CsCl-type LiAu, ε<sub>biax</sub> = +2% in the (111) plane by PW91 => atomic volume 15.9 A^3/atom